Computed values

PET-OMat-S (machine-learned potential) predicts that MoIr3Co2 [P-6m2] has a volume per atom of 14 Å^3/atom. EAM (force field) gives Co2Ag3Al2 [C2/m] (-2.4% biaxial strain in the (001) plane) a volume per atom of 15 Å^3/atom. DFT-PBEsol predicts that SnGe3S4 [R-3m] has a volume per atom of 20 Å^3/atom. rev-vdW-DF2 gives Cr₂Ga₂SeS₅ [Cm] (antiferromagnetic order between adjacent (001) planes) a volume per atom of 20 Å^3/atom.